DFT results

Calculations on wurtzite-type AlN with boron on 8.33% of the cation sites, segregated to every second (0001) plane (Al44B4N48 supercell, zero stress) with r2SCAN+rVV10 yield an ε11^S (static, ⊥ c) of 8.45 and a static dielectric tensor component ε33 at fixed strain of 9.41.
Calculations on wurtzite AlN with Ca on 16.7% of the cation sites and Ti on 16.7% of the cation sites ((0001) film at +2% biaxial strain, one quasi-random Al32Ca8Ti8N48 cell) with PBEsol (remark: not checked against measurements) yield an ε11^S (static, ⊥ c) of 11.25 and a static dielectric tensor component ε33 at fixed strain of 14.12.
Calculations on wurtzite Al0.75Sc0.25N:O with 6.25% anion-site substitution and 2.08% of cation sites vacant for charge compensation ((0001) film, -2% biaxial strain, one Al35Sc12N45O3 SQS) with PBEsol (remark: not checked against measurements) yield an ε11^S (static, ⊥ c) of 9.18 and a static dielectric tensor component ε33 at fixed strain of 11.52.
With HSE06, we obtain for wurtzite AlN with Li on 8.33% of the cation sites and Hf on 16.7% of the cation sites (stress-free, one quasi-random Al36Hf8Li4N48 cell) an ε11^S (static, ⊥ c) of 9.07 and a static dielectric tensor component ε33 at fixed strain of 11.80.
Calculations on wz-GaN with a cation-site Y concentration of 16.7% ((0001) film, -3% biaxial strain, one Ga40Y8N48 SQS) with PBEsol (remark: not checked against measurements) yield an ε11^S (static, ⊥ c) of 10.78 and a static dielectric tensor component ε33 at fixed strain of 12.36.
Calculations on In and Gd co-doped wurtzite AlN (12.5% and 12.5% of cation sites, respectively) (fully relaxed Al36In6Gd6N48 supercell, one special quasi-random structure) with PBEsol yield an ε11^S (static, ⊥ c) of 10.03 and a static dielectric tensor component ε33 at fixed strain of 12.15.
Calculations on wurtzite GaN with Mg on 4.17% of the cation sites and O on 4.17% of the anion sites (stress-free, one quasi-random Ga46Mg2N46O2 cell) with PBEsol (remark: not checked against measurements) yield an ε11^S (static, ⊥ c) of 10.06 and a static dielectric tensor component ε33 at fixed strain of 11.26.
Calculations on wurtzite GaN with Mg on 25% of the cation sites and Zr on 25% of the cation sites (stress-free, one quasi-random Ga24Mg12Zr12N48 cell) with HSE06 (remark: not checked against measurements) yield an ε11^S (static, ⊥ c) of 10.70 and a static dielectric tensor component ε33 at fixed strain of 15.38.
Calculations on wz-AlN with a cation-site Sc concentration of 16.7% ((0001) film, -1% biaxial strain, one Al40Sc8N48 SQS) with PBEsol (remark: not checked against measurements) yield an ε11^S (static, ⊥ c) of 9.02 and a static dielectric tensor component ε33 at fixed strain of 11.20.
Calculations on Ca and Si co-doped wurtzite AlN (16.7% and 16.7% of cation sites, respectively) ((0001) film, -1% biaxial strain, one Al32Ca8Si8N48 SQS) with LDA (remark: not checked against measurements) yield an ε11^S (static, ⊥ c) of 9.30 and a static dielectric tensor component ε33 at fixed strain of 11.03.
With PBEsol, we obtain for wurtzite Al0.83Sc0.17N with Lu on 4.17% of the cation sites (stress-free, one quasi-random Al38Sc8Lu2N48 cell) an ε11^S (static, ⊥ c) of 9.38 and a static dielectric tensor component ε33 at fixed strain of 11.89.
Calculations on wz-GaN with a cation-site Sc concentration of 33.3% ((0001) film, -2% biaxial strain, one Ga32Sc16N48 SQS) with PBEsol (remark: not checked against measurements) yield an ε11^S (static, ⊥ c) of 10.94 and a static dielectric tensor component ε33 at fixed strain of 12.74.